Computed values

- N on O's site in amorphous In-Ga-Zn oxide (In:Ga:Zn = 5:1:3), at an O site originally bonded to Zn at 2.10 Å, In at 2.10 Å, In at 2.12 Å, In at 2.33 Å: HSE06 (relaxed in HSE06) (remark: a learned potential made the glass; not checked against measurements, and a related check on crystals missed; one site in one model) defect correlation energy U_eff -0.02 eV
- interstitial O in a non-crystalline In-Ga-Zn mixed oxide (In:Ga:Zn = 1:4:1 by moles of metal), at a site where it rests at charge 0 as a peroxide ion, with O bonded to In at 2.17 Å, In at 2.23 Å, and O bonded to Ga at 1.93 Å, Ga at 2.02 Å: r2SCAN (remark: a learned potential made the glass; not checked against measurements, and a related check on crystals missed; a single hole may be bound too weakly; one site in one model) defect correlation energy U_eff -0.30 eV
- O interstitial in low-density amorphous InGaZnO4 (4.75 g/cm³), site relaxing to an O–O peroxide dimer in the 0 charge state, with neighbors Zn at 2.01 Å and In at 2.25 Å on one end, Ga at 1.90 Å and In at 2.27 Å on the other: HISS (remark: a learned potential made the glass; not checked against measurements, and a related check on crystals missed; a single hole may be bound too weakly; one site in one model; includes a lasting rearrangement of the glass; a lower form of another sort isn't counted) defect correlation energy U_eff -0.73 eV
- extra carbon atom in an interstitial position near the SiO2/SiC(1-100) boundary (4H polytype), 1.1 Å into the amorphous SiO2 from interface 1, bonded to 1 C + 1 O at charge +2, bonded to 1 O + 2 Si at charge -2: TASK (remark: one site in one model; includes a wider rearrangement of the stack; the same calculation in HSE06 missed its lab check) spacing of the (q/q−1) and (q+1/q) charge transition levels, U_eff = ε(q/q−1) − ε(q+1/q), at q = 0 1.26 eV